Computed values

SnRh₂Y [No. 225]; r2SCAN; shear modulus: 48.5 GPa; Young's modulus: 131 GPa
PtZr₃ [No. 223]; PBE; shear modulus: 33.7 GPa; Young's modulus: 93 GPa